Simulation summary

[DFT-PBEsol] tetragonal InNi5Se (space group P4/mmm, tetragonal), iodine replacing selenium, 1 of 4 replaced: substitution energy E_sub = 1.96 eV
[r2SCAN+D3(BJ)-ATM] hexagonal Ag2Ba4Mg (space group P6_3/mmc, hexagonal), neutral barium monovacancy (6-fold site), supercell size: 42 atoms: electronic DOS in a window of about ±0.4 eV centered on the Fermi energy = 0.944 states/eV per atom
[r2SCAN+D3(BJ)] trigonal ordered In0.5Ga0.5Se0.5Te0.5 (space group P3m1, trigonal), neutral indium antisite on the gallium site (site 3 of 3), supercell size: 36 atoms: calculated widest DOS gap near the Fermi level EF = 0.349 eV, calculated E_LUMO − E_HOMO = 0.349 eV
[DFT-PBEsol] tetragonal AsFrNa2S4 (space group I-42m, tetragonal), (1 0 0) face, 10.8 Å thick: surface energy σ = 0.26 J/m²
[DFT-HSE06] tetragonal AlNaSe2 (space group I4/mcm, tetragonal), (1 0 0) face, 3.8 Å thick: nearest-neighbor distance averaged over all atoms = 2.585 Å, film thickness measured between the outermost atomic centers = 2.270 Å, shortest interatomic distance = 2.420 Å
[DFT-HSE06] tetragonal MoNb4 (space group I4/m, tetragonal), (1 0 1) face, 8.8 Å thick (remark: doubtful: it includes the strain energy of another functional's geometry): surface energy σ = 2.81 J/m²
[DFT-PBEsol] hexagonal AlC2Nb4P (space group P-6m2, hexagonal): electronic DOS in a window of about ±0.2 eV centered on the Fermi energy = 0.372 states/eV per atom, isotropic shear modulus μ (Hill approximation) = 130.7 GPa, VRH-averaged elastic modulus E = 323.0 GPa, elastic modulus C11 = 354.1 GPa, elastic modulus C12 = 100.2 GPa, elastic modulus C13 = 152.0 GPa
[HISS+SOC] Sr2Zn6Sn3 (space group P31m), neutral Sr-on-Sn antisite, 33-atom cell: electronic DOS in a window of about ±0.4 eV centered on the Fermi energy = 0.192 states/eV per atom
[DFT (LDA)] Ca2MgInO (space group P4/mmm): E_f = -1.47 eV/atom
[LDA+U] triclinic As2F12Mn (space group P-1, triclinic), 2D sheet, layer number N = 1: net magnetization = 0.33 μ_B/atom
[HSEsol] ScPt2Zn (space group P63/mmc), neutral Sc interstitial, 32-atom cell: electronic DOS in a window of about ±0.4 eV centered on the Fermi energy = 0.312 states/eV per atom
[PBEsol+U+SOC] YZn2Ga, (10-10) film, about 7 Å thick (on the ordered crystal's own axes): calculated E_gap = 0.00 eV